DFT results

Ti3AlC [Pm-3m], +2.4% biaxial strain in the (001) plane
functional: DFT-r2SCAN
volume: 15.0 Å³ per atom